[hybrid DFT (HSE06)] AlAgMg₂S₄ (I4̄2m, No. 121): theoretical widest band gap in the vicinity of the Fermi level = 3.523 eV, theoretical highest occupied to lowest unoccupied eigenvalue gap = 3.523 eV
[hybrid DFT (HSE06)] stannite copper cadmium tin selenide, Be-on-Cu substitution (Be_Cu), on 1 of 10 sublattice sites: theoretical widest band gap in the vicinity of the Fermi level = 0.635 eV, theoretical highest occupied to lowest unoccupied eigenvalue gap = 0.000 eV; vs measured: undoped Cu2CdSnSe4 (I-42m): band gap 0.9 eV
[hybrid DFT (HSE06)] Li3RhH4 (Cmcm), Co substituting for Rh, 1 in 8: theoretical widest band gap in the vicinity of the Fermi level = 0.679 eV, theoretical highest occupied to lowest unoccupied eigenvalue gap = 0.679 eV
[TPSSh] TcCa₂LiH₆ (Fm3̄m, No. 225), Mo-on-Tc substitution (Mo_Tc), on 1 of 4 sublattice sites: theoretical widest band gap in the vicinity of the Fermi level = 1.716 eV, theoretical highest occupied to lowest unoccupied eigenvalue gap = 0.000 eV, net magnetic moment of the simulation cell (spin only) = 1 μ_B, largest local spin magnetic moment μ_spin = 0.752 μ_B
[hybrid DFT (HSE06)] CsPb2F5 (I4/mmm), Cl substituting for F (4-fold site), 1 in 20: theoretical widest band gap in the vicinity of the Fermi level = 4.542 eV, theoretical highest occupied to lowest unoccupied eigenvalue gap = 4.542 eV
[DD-r²SCANH] AsNbO₄ (Pc, No. 7), neutral O vacancy defect (Vac_O) (site 2 of 4), simulation box of 24 atoms: theoretical widest band gap in the vicinity of the Fermi level = 1.841 eV, theoretical highest occupied to lowest unoccupied eigenvalue gap = 1.836 eV
[r²SCANh] ZnK₂Ge₂O₆ (C222₁, No. 20): theoretical widest band gap in the vicinity of the Fermi level = 4.465 eV, theoretical highest occupied to lowest unoccupied eigenvalue gap = 4.465 eV
[DFT (r2SCAN)] In6Ga2PtO8 (Fm-3m): theoretical widest band gap in the vicinity of the Fermi level = 0.990 eV, theoretical highest occupied to lowest unoccupied eigenvalue gap = 0.990 eV
[DFT (r2SCAN)] tetragonal strontium hafnate (I4/mcm, No. 140): theoretical widest band gap in the vicinity of the Fermi level = 4.701 eV, theoretical highest occupied to lowest unoccupied eigenvalue gap = 4.701 eV; vs measured: SrHfO3 (cubic perovskite, Pm-3m): band gap 6.1 eV
[CAM-B3LYP] Mg2GeSiN4 (Pmn21), In substituting for Si, 1 in 4 (remark: doubtful): theoretical widest band gap in the vicinity of the Fermi level = 4.027 eV, theoretical highest occupied to lowest unoccupied eigenvalue gap = 4.027 eV
[DFT (LDA)] AlGa₂B₂P₅ (Cm, No. 8): theoretical widest band gap in the vicinity of the Fermi level = 0.663 eV, theoretical highest occupied to lowest unoccupied eigenvalue gap = 0.663 eV
[WC] Al₃Ga₂InP₆ (P3m1, No. 156), neutral antisite Al on the In sublattice (Al_In), simulation box of 48 atoms: theoretical widest band gap in the vicinity of the Fermi level = 1.329 eV, theoretical highest occupied to lowest unoccupied eigenvalue gap = 1.329 eV
[hybrid DFT (HSE06)] FeRbS₂O₈ (P3̄, No. 147), neutral O vacancy defect (Vac_O) (4-fold site), simulation box of 36 atoms (remark: not the ground state): theoretical widest band gap in the vicinity of the Fermi level = 2.828 eV, theoretical highest occupied to lowest unoccupied eigenvalue gap = 2.828 eV, net magnetic moment of the simulation cell (spin only) = 15 μ_B, largest local spin magnetic moment μ_spin = 4.222 μ_B
[MS1] stannite Cu2CdSnS4 (I-42m): theoretical widest band gap in the vicinity of the Fermi level = 0.480 eV, theoretical highest occupied to lowest unoccupied eigenvalue gap = 0.223 eV; vs measured: band gap 1.38 eV (tetragonal)
[hybrid DFT (HSE06)] half-Heusler CoNbGe, Zr-on-Nb substitution (Zr_Nb), on 1 of 8 sublattice sites: theoretical widest band gap in the vicinity of the Fermi level = 1.538 eV, theoretical highest occupied to lowest unoccupied eigenvalue gap = 0.000 eV
[r²SCAN50] ordered Sr₀.₇₅Ca₀.₂₅O (Pm3̄m, No. 221): theoretical widest band gap in the vicinity of the Fermi level = 8.102 eV, theoretical highest occupied to lowest unoccupied eigenvalue gap = 8.102 eV